According to r2SCAN, tetragonal La₂Pt₃AgGa₄ (P4̄m2) (remark: metallic, and in good metals electrons carry most of the heat) has a K/G of 4.89, a longitudinal elastic wave velocity (v_l) of 3.79 km s⁻¹, a speed of sound (transverse waves) of 1.52 km s⁻¹, a Debye velocity of 1.72 km s⁻¹, a Debye temperature T_D of 189 K and a κ_L,min of 0.52 W/m·K.
According to r2SCAN, Ba2Zr3O8 (C2/m) has a K/G of 2.67, a longitudinal elastic wave velocity (v_l) of 5.60 km s⁻¹, a speed of sound (transverse waves) of 2.80 km s⁻¹, a Debye velocity of 3.14 km s⁻¹, a Debye temperature T_D of 366 K and a κ_L,min of 0.96 W/m·K.
According to r2SCAN, RhPd3Pt2 (P4/mmm) (remark: metallic, and in good metals electrons carry most of the heat) has a K/G of 2.93, a longitudinal elastic wave velocity (v_l) of 4.53 km s⁻¹, a speed of sound (transverse waves) of 2.19 km s⁻¹, a Debye velocity of 2.47 km s⁻¹, a Debye temperature T_D of 298 K and a κ_L,min of 0.82 W/m·K.
According to r2SCAN, tetragonal Mn₃Pt (I4/mmm) (remark: metallic, and in good metals electrons carry most of the heat) has a K/G of 1.73, a longitudinal elastic wave velocity (v_l) of 4.63 km s⁻¹, a speed of sound (transverse waves) of 2.64 km s⁻¹, a Debye velocity of 2.94 km s⁻¹, a Debye temperature T_D of 358 K and a κ_L,min of 0.92 W/m·K.
At the r2SCAN level, orthorhombic ZrCrMn (Imma) (remark: metallic, and in good metals electrons carry most of the heat) shows a K/G of 1.23, a longitudinal elastic wave velocity (v_l) of 5.17 km s⁻¹, a speed of sound (transverse waves) of 3.23 km s⁻¹, a Debye velocity of 3.56 km s⁻¹, a Debye temperature T_D of 416 K and a κ_L,min of 1.0 W/m·K.
At the r2SCAN level, Y3PN5 (I4/mcm) (remark: metallic, and in good metals electrons carry most of the heat) shows a K/G of 2.06, a longitudinal elastic wave velocity (v_l) of 7.04 km s⁻¹, a speed of sound (transverse waves) of 3.82 km s⁻¹, a Debye velocity of 4.26 km s⁻¹, a Debye temperature T_D of 552 K and a κ_L,min of 1.5 W/m·K.
According to r2SCAN, SrAg2TiS4 (I222) has a K/G of 3.40, a longitudinal elastic wave velocity (v_l) of 3.85 km s⁻¹, a speed of sound (transverse waves) of 1.77 km s⁻¹, a Debye velocity of 1.99 km s⁻¹, a Debye temperature T_D of 209 K and a κ_L,min of 0.51 W/m·K.
According to r2SCAN+rVV10, BaAuS6 (P-1) has a K/G of 1.61, a longitudinal elastic wave velocity (v_l) of 3.38 km s⁻¹, a speed of sound (transverse waves) of 1.97 km s⁻¹, a Debye velocity of 2.19 km s⁻¹, a Debye temperature T_D of 225 K and a κ_L,min of 0.49 W/m·K.